When the initial uptake of trichloro(cyclopentadienyl)hafnium with no inhibitor on bare Co(0001) versus amorphous SiO2 with 4.1 OH per nm² (precursor at 10 Pa) is calculated with transition-state theory on rev-vdW-DF2//r2SCAN+rVV10 (no better than guessing on published processes) (remark: this method missed its lab check on sticking probabilities; first steps on ideal surfaces, not a film's selectivity; one patch of a glass that a learned potential made; the slab has a lower form; this approach missed its lab check on selectivity; uptake on Co(0001) may be too high; uptake on SiO2 may be too low), the log10 of the uptake rate on Co(0001) over that on SiO2 (150 °C) is 2.3 and the log10 of the uptake rate on Co(0001) over that on SiO2 (250 °C) is 3.0.